We ran r2SCAN on Ta2AsP (space group Imm2) (Imm2 order with 50% unlike pairs) and found that its lattice constant a is 3.361 Å, its lattice constant b is 3.401 Å, its lattice constant c is 34.79 Å, its density is 11.72 g/cm³ and its mean distance to the nearest neighbour is 2.551 Å.